* a single Ru adatom on Ir(111) with a quarter monolayer of Cl: GGA-PBEsol (remark: it has partly or wholly broken a bond of the surface; the added element's arrangement is assumed) distance to the closest Cl atom at the transition state for the easiest surface hop 2.20 Å, height above the topmost atom of the clean surface at the saddle point of the lowest-barrier hop -0.08 Å, atoms-in-molecules (AIM) charge at the saddle point of the minimum-barrier hop 0.60 e, absolute Hirshfeld spin moment of the adatom at the saddle point of the easiest hop 0.00 Bohr magnetons